Calculated properties

According to HSE06 ΔSCF on r²SCAN+rVV10 geometries, a C atom (in C3H9HfNO; bonded to 3 H and N) of the adsorbed product of the step (O)2Hf(NEtMe)2* + H2O → (O)2Hf(NEtMe)(OH)* + HNEtMe (earlier: Hf(NEtMe)4 binds at O-H and loses NEtMe as HNEtMe, then the grafted group loses NEtMe as HNEtMe to another O-H) on hydroxylated monoclinic HfO2(-111), with 2.3 terminal OH and 2.3 bridging OH per nm² (coverage 0.76 per nm²) (remark: not checked against measurements; the product may have lower forms) has a core-level C 1s binding-energy shift (relative to C bonded to 3 H and N in gaseous Hf(NEtMe)4) of -0.12 eV.

According to r²SCAN ΔSCF on r²SCAN+rVV10 geometries, a C atom (in C8H22HfN3; bonded to 3 H and C; one of 4 alike) of the adsorbed product of the step O-Hf(NEt2)3* + NH3 → O-Hf(NH2)(NEt2)2* + HNEt2 (earlier: Hf(NEt2)4 binds at O-H and loses NEt2 as HNEt2) on OH-terminated α-cristobalite SiO$_2$(101) bearing 4.9 single Si–OH groups per square nanometer (areal coverage of 0.61 per square nanometer) (remark: not checked against measurements; the product may have lower forms) has a core-level C 1s binding-energy shift (relative to C bonded to 3 H and C in gaseous Hf(NEt2)4) of -0.04 eV, an initial-state part of the C 1s shift (relative to C bonded to 3 H and C in gaseous Hf(NEt2)4) of 0.48 eV and a final-state (screening) part of the C 1s shift (relative to C bonded to 3 H and C in gaseous Hf(NEt2)4) of -0.52 eV.

At the r²SCAN ΔSCF on r²SCAN+rVV10 geometries level, a C atom (in C2H4O; bonded to H, O and C, and to O of the surface) of reacted MeCHO (bonded to the surface, from which H2O came loose) on amorphous Al2O3 with 7.2 OH per nm² (coverage 0.90 per nm²) (remark: not checked against measurements; one small patch, and a learned potential made the glass; the surface is metastable, as it has a lower form; other products may be lower) shows a core-level C 1s binding-energy shift (relative to C bonded to H, O and C in gaseous MeCHO) of -1.34 eV, an initial-state part of the C 1s shift (relative to C bonded to H, O and C in gaseous MeCHO) of 0.35 eV and a final-state (screening) part of the C 1s shift (relative to C bonded to H, O and C in gaseous MeCHO) of -1.69 eV.

According to r²SCAN ΔSCF on r²SCAN+rVV10 geometries, a C atom (in CH3Al; bonded to 3 H and Al) of reacted AlMe2Cl (split into CH3Al (on Ru), CH3 (on Ru) and Cl (on Ru)) on clean Ru(0001) (areal coverage of 0.99 per square nanometer) (remark: not checked against measurements; other products may be lower) has a core-level C 1s binding-energy shift (relative to C bonded to 3 H and Al in gaseous AlMe2Cl, after adding the adsorbate-free surface's work function) of -1.46 eV, an initial-state part of the C 1s shift (relative to C bonded to 3 H and Al in gaseous AlMe2Cl, after adding the adsorbate-free surface's work function) of 0.56 eV and a final-state (screening) part of the C 1s shift (relative to C bonded to 3 H and Al in gaseous AlMe2Cl, after adding the adsorbate-free surface's work function) of -2.02 eV.

At the PBEsol ΔSCF on r²SCAN+rVV10 geometries level, a C atom (bonded to 3 H and C; one of 2 alike) of intact adsorbed iPrOH on Mo(110) surface with a 1/2 ML (2×1) oxygen overlayer in threefold sites (areal coverage of 0.89 per square nanometer) (remark: not checked against measurements; the hole is probably overscreened in this small cell) shows a core-level C 1s binding-energy shift (relative to C bonded to 3 H and C in gaseous iPrOH, after adding the adsorbate-free surface's work function) of -0.29 eV.

According to PBEsol ΔSCF on r²SCAN+rVV10 geometries, a C atom (in C2H5O; bonded to 2 H, O and C) of reacted MeCHO (turned into C2H5O (with H from the slab, on Si)) on Si(100)-(2×1), with one H on each dimer atom (coverage 0.85 per nm²) (remark: not checked against measurements; other products may be lower) has a core-level C 1s binding-energy shift (relative to C bonded to H, O and C in gaseous MeCHO) of -3.19 eV.

According to RPBE ΔSCF on r²SCAN+rVV10 geometries, a C atom (in C10H8Ru; bonded to H, 2 C and Ru; C-C 1.42 to 1.45 Å, C-Ru 2.21 Å; one of 4 alike) of reacted RuCp2 (split into C10H8Ru (on Ir) and 2 × H (on Ir)) on clean Ir(111) (areal coverage of 0.98 per square nanometer) (remark: not checked against measurements; other products may be lower) has a core-level C 1s binding-energy shift (relative to C bonded to H, 2 C and Ru in gaseous RuCp2, after adding the adsorbate-free surface's work function) of -0.27 eV.